Crystal	Space group	System	Method	Remark	Result	observed
chalcopyrite copper gallium sulfide	-	ε_biax = -2.4% in the (110) plane	B1WC	-	computed direct band gap 2.147 eV	unstrained CuGaS2 (chalcopyrite, I-42d): band gap = 2.53 eV (298 K, direct)
cubic cadmium selenide	Fm-3m	+1.5% axial strain in the [001] direction	AM05	-	density of states within about 0.2 eV of the Fermi energy 0.303 states/eV per atom; mean Fermi speed 4.075 10⁵ m/s; energy difference ΔE with respect to the unstrained lattice 1.078 meV atom⁻¹; σ_uniaxial (tensile > 0) 1.190 GPa	-
hexagonal PbRhSc3Y3Si	P-6	ε_biax = -2.4% in the (0001) plane	r2SCAN	-	lattice constant a 7.514 Å; unit cell dimension c 4.332 Å; density ρ 5.799 g/cm3; average nearest-neighbor distance ⟨dNN⟩ 2.921 Å; d_min(Sc–first shell) 2.798 Å; longest Sc bond length in the first coordination shell 3.550 Å	-
CrRuIrGa	R3m	+2% uniaxial strain along [1-100]	HSEsol	-	net spin moment 0.00 μB/atom	-
monoclinic MoMg3O6	C2/m	-	PET-OMAD-S (machine-learned potential)	-	bulk modulus B0 137 GPa	-
trigonal Hg7MgS4Se4	P3m1	-	r2SCAN	doubtful	formation energy per atom -0.37 eV/atom	-
hexagonal AgCuGa2O4	P-6m2	-	HSE06	-	computed bandgap energy 1.71 eV	-
trigonal IrLiRbF6	P312	-	PBEsol+SOC	-	largest atomic spin magnetic moment 0.288 μ_B; largest orbital moment magnitude on any atom 0.435 μ_B	-
triclinic C2H8ClNOGe	P-1	-	HSE06+D3(BJ)	-	computed bandgap energy 5.30 eV	-
cubic HgBe3S4	P-43m	-	PBEsol	-	cell volume per atom 16.8 Å³ per atom	-
Mg3Zn2CdS3Se3	Cm	-	r2SCAN	-	computed direct band gap 2.325 eV	-
NbMoIr6	P-6m2	+1.6% uniaxial strain along [1-100]	r2SCAN	-	lattice constant a 5.595 Å; unit cell dimension c 4.408 Å; density ρ 18.84 g/cm3; average nearest-neighbor distance ⟨dNN⟩ 2.717 Å; d_min(Ir–first shell) 2.703 Å; longest Ir bond length in the first coordination shell 2.857 Å	-
CaZrN2O8	P-3	-	mBJ	-	orientationally averaged effective hole mass (harmonic average) 2.136 m₀	-
AgCuHgGeTe4	I-4	+1.6% uniaxial strain along [110]	HSE06	-	computed direct band gap 0.163 eV	-
tetragonal GaAlAg2S4	I-4	-	r2SCAN	-	cell volume per atom 21.3 Å³ per atom	-
monoclinic Be3Cd5S7Te	Cm	-1% axial strain in the [010] direction	TASK	-	computed direct band gap 2.702 eV	-
rhombohedral MgSe2	R-3m	-	LDA	-	density of states within about 0.2 eV of the Fermi energy 0.117 states/eV per atom	-
monoclinic InSc4SeS2	P2/m	-	r2SCAN	-	density of states within about 0.2 eV of the Fermi energy 0.463 states/eV per atom; polycrystalline shear modulus in the Voigt-Reuss-Hill approximation 47.44 GPa; Young's modulus (Voigt–Reuss–Hill average) 119.8 GPa; Poisson's ratio νH in the Hill approximation 0.263; polycrystalline P-wave velocity 5.705 km s⁻¹; transverse sound velocity vt of the polycrystalline aggregate 3.235 km s⁻¹	-
cubic Mg3Tm	Pm-3m	-	PBEsol	-	density of states within about 0.2 eV of the Fermi energy 3.219 states/eV per atom; mean Fermi speed 1.340 10⁵ m/s; degree of spin polarisation around EF -76.66 %; largest atomic spin magnetic moment 1.270 μ_B	-
tetragonal Ga2Al4IrCe	P4/mmm	-	r2SCAN-L	-	cell volume per atom 18.3 Å³ per atom	-
rhombohedral Zn5Pb2S4Se3	R3m	-	r2SCAN-L	-	computed direct band gap 1.091 eV	-
tetragonal Mo3Nb5	P4/mmm	-0.8% axial strain in the [001] direction	r2SCAN	-	cell volume per atom 16.9 Å³ per atom	-
hexagonal lanthanum yttrium oxide	P-6m2	ε_biax = +0.8% in the (0001) plane	PBEsol	-	cell volume per atom 20.5 Å³ per atom	-
Ni13Co2	C2/m	on the lattice of Fe13Co2	r2SCAN	-	average nearest-neighbor distance ⟨dNN⟩ 2.456 Å; mean distance d_avg of the 8 nearest atoms from the Ni site 2.469 Å	-